Calculated properties

compound & symmetry & case & theory & remark & result \\
\hline
Pd$_{2}$CuGa$_{6}$ & No. 164 & (0001) surface & r2SCAN & - & surface energy 0.99 J/m2 \\
CdInSbTe & R3m & - & HSE06+D3 & - & calculated least direct gap 1.00 eV; calculated band gap with spin-orbit coupling 0.74 eV; density 5.91 g/cm³; energy above competing phases 21 meV/atom \\
Zr$_{2}$Fe$_{3}$Al & No. 194 & - & r2SCAN & - & largest atomic moment 2.33 μB; magnetisation 0.00 T; size of the spin polarisation at Fermi level 0.00 %; lead of parallel spins over the best other order -14 meV per magnetic atom \\
Hf$_{3}$AlN & No. 63 & (130) surface & r2SCAN & - & work function 3.93 eV \\
Nb$_{2}$Cr$_{2}$C$_{3}$ & No. 63 & - & r2SCAN & - & largest atomic moment 1.64 μB; magnetisation 0.00 T; size of the spin polarisation at Fermi level 0.00 %; lead of parallel spins over the best other order -101 meV per magnetic atom \\
MgSn$_{2}$Sb$_{2}$ & No. 36 & - & r²SCAN+rVV10 & - & bulk modulus 36 GPa \\
Zr6Co7Al16 & Fm-3m & (111) surface & r2SCAN & - & adsorption energy of H by r2SCAN -1.41 eV; adsorption energy of CO by r2SCAN -2.99 eV; adsorption energy of H less that of CO by r2SCAN 1.58 eV \\
Mg$_{2}$Si$_{2}$As$_{3}$P & No. 5 & - & QSGW with the vertex & - & band gap by QSGW with the vertex 2.17 eV; least direct gap by QSGW with the vertex 2.17 eV \\
Sc$_{3}$Ge$_{4}$ & No. 63 & C$_\text{i}$ defect & r2SCAN & - & binding energy of one added C atom -1.75 eV; volume that one added C atom takes up 5.3 Å³; change of the cell's net moment with one C atom added 0.00 μB \\
MnNi$_{4}$Zn$_{3}$ & No. 166 & (01$\bar{1}$8) surface & PET-MAD, on structures that it relaxed and DFT didn't & on (01−18), next to Mn and Ni & energy of H2S's fragments side by side by a learned potential, which relaxed the structures -2.36 eV \\
PdSeO4 & C2/c & - & r²SCAN+rVV10 & - & bulk modulus 29 GPa \\
beta-BaB$_{2}$O$_{4}$ & - & - & r2SCAN & - & formation energy -2.89 eV/atom \\